Computed values

In4AlP3Bi2 (No. 119) by MACE-MPA-0 (machine-learned potential) -> bulk modulus B 55 GPa
La2Ir3CuAl4 (P-4m2) by PBEsol -> bulk modulus B 127 GPa
Pd2B (palladium boride) (No. 140), on the lattice of Co2B by PET-OMat-S (machine-learned potential) -> bulk modulus B 887 GPa
LiSb3O4Br2 (Amm2), on the lattice of LiSb3O4Cl2 by HSE06 -> bulk modulus B 70 GPa
Zr3TiSb4 (zirconium titanium antimonide) (No. 164) by MACE-MPA-0 (machine-learned potential) -> bulk modulus B 94 GPa
Ni2CoAl4 (R-3m) by MACE-MPA-0 (machine-learned potential) (remark: doubtful: it relaxed to a cell whose proportions differ from the given one's by over 8%) -> bulk modulus B 106 GPa
Sc2Ti2BiSb (scandium titanium bismuth antimonide) (No. 107) by r2SCAN -> bulk modulus B 91 GPa
GaAlBi2 intermetallic (No. 39) by MACE-MPA-0 (machine-learned potential) -> bulk modulus B 46 GPa
Ta8GaP3 (tantalum gallium phosphide) (No. 89) by SevenNet-l3i5 (machine-learned potential) -> bulk modulus B 205 GPa
HgZn6Te7 (mercury zinc telluride) (No. 160) by Stillinger-Weber (force field) -> bulk modulus B 50 GPa
tetragonal ZrOS (No. 129) by PET-OMat-S (machine-learned potential) -> bulk modulus B 161 GPa
CsHg2AlTe4 (cesium mercury aluminum telluride) (No. 23) by PBEsol -> bulk modulus B 14 GPa
MoAu7 intermetallic (No. 187) by HSE06 -> bulk modulus B 163 GPa
Sc2LuMg3N3O3 (No. 12) by PBEsol -> bulk modulus B 177 GPa
Cs6H4ClF (No. 12) by PET-MAD-S 1.6 (machine-learned potential) -> bulk modulus B 11 GPa
ZrRuFePb intermetallic (No. 216) by PBEsol -> bulk modulus B 187 GPa
HgCl2 (mercury chloride) (No. 166) by optB88-vdW -> bulk modulus B 25 GPa
Fe2Co3PtNi2 intermetallic (No. 65) by LDA -> bulk modulus B 254 GPa
TiMoAs (titanium molybdenum arsenide) (No. 189) by MACE-MPA-0 (machine-learned potential) -> bulk modulus B 198 GPa
MgCd3Te4 (magnesium cadmium telluride) (No. 115) by r2SCAN -> bulk modulus B 40 GPa
TaMo3Ir2Co2 intermetallic (No. 42) by PET-OMat-S (machine-learned potential) -> bulk modulus B 256 GPa
W7Rh6 intermetallic (No. 166) by SevenNet-0 (machine-learned potential) -> bulk modulus B 351 GPa
PdZnIn4 intermetallic (No. 123) by PBEsol -> bulk modulus B 65 GPa
AlMo3 intermetallic (No. 225) by EAM (force field) -> bulk modulus B 172 GPa
TaCo (Immm) by PET-OMat-S (machine-learned potential) -> bulk modulus B 221 GPa
Ti6Bi2O (C2/m) by PBEsol -> bulk modulus B 120 GPa
ZnHgSeTe (No. 25) by PBEsol -> bulk modulus B 51 GPa
Al4InNSb4 (No. 82), at 1 GPa by PET-OMat-S (machine-learned potential) -> bulk modulus B 65 GPa
Hg2Ba2AsSbF2 (No. 99) by PET-MAD-S 1.6 (machine-learned potential) (remark: doubtful: the cell is unstable against strain in DFT) -> bulk modulus B 39 GPa
La2FeSn intermetallic (No. 62) by MACE-MPA-0 (machine-learned potential) (remark: doubtful: it relaxed to a cell whose proportions differ from the given one's by over 8%) -> bulk modulus B 41 GPa
Pd2Si3 (P63/mmc) by PET-OMAD-S (machine-learned potential) -> bulk modulus B 147 GPa
Cs2CdS2 (Ibam) by SevenNet-0+D3(BJ) (machine-learned potential) -> bulk modulus B 21 GPa